DFT results

crystal & case & method & remark & mean adsorption energy per O atom (O taken from gaseous H2O minus H2, negative if exothermic) [eV] \\
\hline
a layer of atomic O on the Al/Sc-terminated Al3Sc(111) surface & 4.6 O atoms/nm² & rev-vdW-DF2 & this method missed its lab check on pure metals & -2.33 \\
a layer of atomic O on the Al-terminated Al3Ta(110) surface & 10.0 O atoms/nm² & RPBE on rescaled rev-vdW-DF2 geometries & the same calculation in rev-vdW-DF2 missed its lab check on pure metals; metastable, as a structure with one of the layer's atoms under the surface lies lower & -1.19 \\
layer of atomic O on the Al-terminated Al3Ti(110) surface & 10.0 O atoms per nm² & RPBE on rescaled rev-vdW-DF2 geometries & the same calculation in rev-vdW-DF2 missed its lab check on pure metals; the layer reconstructs the surface, and other reconstructions may be lower; metastable, as a structure with one of the layer's atoms under the surface lies lower & -1.46 \\